First-principles data

Crystal  Space group  System  Functional  Remark  Result
cubic yttrium oxide  -  H–vacancy defect pair (H(i)–V(Y)), charge -1, spin 1/2, on the Y site with 6 O at a mean 2.28 Å, about C1 symmetry, nucleus: O with 3 Y at 2.19 to 2.21 Å and 1 H at 2.34 Å, 3.16 Å from the atom with the most spin  PBEsol on HSE06 geometries  this charge is never the stable one  isotropic hyperfine parameter a for ¹⁷O -4.33 MHz; ¹⁷O anisotropic HFCC A_aniso (A∥ = A_iso + 2A_aniso) -9.84 MHz; e²qQ/h for ¹⁷O -1.21 MHz; atomic spin population (Voronoi partitioning) 0.066 electrons
theta-alumina  No. 12  Hf–Ga defect pair (Hf(Al)–Ga(Al)), charge 0, spin 1/2, on the Al site with 4 O at a mean 1.77 Å and the Al site with 6 O at a mean 1.93 Å, about C1 symmetry, nucleus: O with 2 Al at 1.77 to 1.83 Å and 1 Hf at 2.03 Å, 2.03 Å from the atom with the most spin  PBEsol on HSE06 geometries  this charge is never the stable one  isotropic hyperfine parameter a for ¹⁷O -27.6 MHz; ¹⁷O anisotropic HFCC A_aniso (A∥ = A_iso + 2A_aniso) -6.36 MHz; e²qQ/h for ¹⁷O -1.44 MHz; atomic spin population (Voronoi partitioning) 0.063 electrons
baddeleyite (zirconia)  -  Si–Al defect pair (Si(Zr)–Al(Zr)), charge 0, spin 1/2, about C1 symmetry, nucleus: O with 1 Si at 1.64 Å, 1 Al at 2.00 Å and 1 Zr at 2.23 Å, 4.25 Å from the atom with the most spin  r2SCAN on HSE06 geometries  a lower, rearranged state exists; in a test radical the isotropic part was over 25% off the all-electron value  isotropic hyperfine parameter a for ¹⁷O -4.93 MHz; ¹⁷O anisotropic HFCC A_aniso (A∥ = A_iso + 2A_aniso) -5.09 MHz
HZO  No. 7  W substituting for Hf (W(Hf)), polar orthorhombic phase, Hf and Zr in alternate (001) planes, charge 0, spin 1, about C1 symmetry, nucleus: O with 1 W at 2.04 Å, 1 Hf at 2.13 Å and 1 Zr at 2.16 Å, 2.04 Å from the atom with the most spin  PBEsol on HSE06 geometries  -  isotropic hyperfine parameter a for ¹⁷O 2.88 MHz; ¹⁷O anisotropic HFCC A_aniso (A∥ = A_iso + 2A_aniso) 2.13 MHz; e²qQ/h for ¹⁷O 2.52 MHz; atomic spin population (Voronoi partitioning) 0.080 electrons
zircon-type hafnium silicate  -  F–Al defect pair (F(O)–Al(Si)), charge -1, spin 1/2, about Cs symmetry, nucleus: O with 1 Si at 1.60 Å and 2 Hf at 2.14 to 2.18 Å, 2.14 Å from the atom with the most spin  r2SCAN on HSE06 geometries  this charge is never the stable one; in a test radical the isotropic part was over 25% off the all-electron value  isotropic hyperfine parameter a for ¹⁷O 3.08 MHz; ¹⁷O anisotropic HFCC A_aniso (A∥ = A_iso + 2A_aniso) -1.54 MHz
monoclinic hafnium oxide  -  H–W defect pair (H(i)–W(Hf)), charge +1, spin 1, about C1 symmetry, nucleus: O with 1 H at 0.98 Å, 1 W at 2.15 Å and 2 Hf at 2.20 to 2.25 Å, 2.15 Å from the atom with the most spin  r2SCAN on HSE06 geometries  in a test radical the isotropic part was over 25% off the all-electron value  isotropic hyperfine parameter a for ¹⁷O 0.20 MHz; ¹⁷O anisotropic HFCC A_aniso (A∥ = A_iso + 2A_aniso) 0.79 MHz
alpha-quartz germanium dioxide  No. 152  vacancy–Y defect pair (V(O)–Y(Ge)), charge 0, spin 1/2, about C1 symmetry, nucleus: O with 2 Ge at 1.75 to 1.77 Å, 1.77 Å from the atom with the most spin  r2SCAN on HSE06 geometries  this charge is never the stable one; in a test radical the isotropic part was over 25% off the all-electron value  isotropic hyperfine parameter a for ¹⁷O -24.9 MHz; ¹⁷O anisotropic HFCC A_aniso (A∥ = A_iso + 2A_aniso) -15.7 MHz
tetragonal SrTiO3  I4/mcm  Mn on Ti's site, charge 0, spin 3/2, about C1 symmetry, nucleus: O with 1 Mn at 1.88 Å, 1 Ti at 2.04 Å and 3 Sr at 2.65 to 2.78 Å, 1.88 Å from the atom with the most spin  r2SCAN on HSE06 geometries  some of the distortion may be the host's own; its structure isn't quite that of the measured centre; in a test radical the isotropic part was over 25% off the all-electron value  isotropic hyperfine parameter a for ¹⁷O -1.83 MHz; ¹⁷O anisotropic HFCC A_aniso (A∥ = A_iso + 2A_aniso) 3.34 MHz
beta-gallium oxide  -  Cl–Be defect pair (Cl(O)–Be(Ga)), charge +1, spin 1/2, on the Ga site with 4 O at a mean 1.84 Å and the O site with 3 Ga at a mean 1.91 Å, about C1 symmetry, nucleus: O with 1 Be at 1.68 Å and 2 Ga at 1.94 to 2.10 Å, with the most spin  HSE06 hybrid DFT  -  isotropic hyperfine parameter a for ¹⁷O -71.8 MHz; ¹⁷O anisotropic HFCC A_aniso (A∥ = A_iso + 2A_aniso) -101 MHz; e²qQ/h for ¹⁷O -7.98 MHz; asymmetry parameter η 0.29; atomic spin population (Voronoi partitioning) 0.638 electrons; integrated s spin density inside the atomic PAW sphere 0.013 electrons
MgO  Fm-3m  N on O's site next to a vacancy of O, charge 0, spin 1/2, about C2v symmetry, nucleus: O with 6 Mg at 2.09 to 2.13 Å, 2.09 Å from the atom with the most spin, mean of 4 alike  DD-PBE0 on HSE06 geometries  -  isotropic hyperfine parameter a for ¹⁷O -16.3 MHz; ¹⁷O anisotropic HFCC A_aniso (A∥ = A_iso + 2A_aniso) -3.06 MHz; e²qQ/h for ¹⁷O -0.54 MHz; atomic spin population (Voronoi partitioning) 0.020 electrons
rutile (titanium dioxide)  -  Rh substituting for Ti (Rh(Ti)), charge +2, spin 3/2, about C2 symmetry, nucleus: O with 3 Ti at 1.93 to 1.99 Å, 4.5 Å from the atom with the most spin, mean of 4 alike  r2SCAN on HSE06 geometries  the ground state is unsure; in a test radical the isotropic part was over 25% off the all-electron value  isotropic hyperfine parameter a for ¹⁷O -0.62 MHz; ¹⁷O anisotropic HFCC A_aniso (A∥ = A_iso + 2A_aniso) -0.79 MHz
hexagonal lanthanum oxide  -  Cr substituting for La (Cr(La)), charge -1, spin 2, about C1 symmetry, nucleus: O with 1 Cr at 2.00 Å and 3 La at 2.34 to 2.49 Å, 2.0 Å from the atom with the most spin, mean of 2 alike  HSE06 hybrid DFT  -  isotropic hyperfine parameter a for ¹⁷O 1.29 MHz; ¹⁷O anisotropic HFCC A_aniso (A∥ = A_iso + 2A_aniso) 1.17 MHz; e²qQ/h for ¹⁷O -1.43 MHz; asymmetry parameter η 0.74; atomic spin population (Voronoi partitioning) 0.046 electrons; integrated s spin density inside the atomic PAW sphere -0.001 electrons